Bi13O20 [I23] | r2SCAN and HSE06 | maximum squared thickness-shear coupling factor 4.8 % | maximum effective transverse piezoelectric coefficient e31,f 1.09 C/m2 | maximum energy harvesting figure of merit 2.2 GPa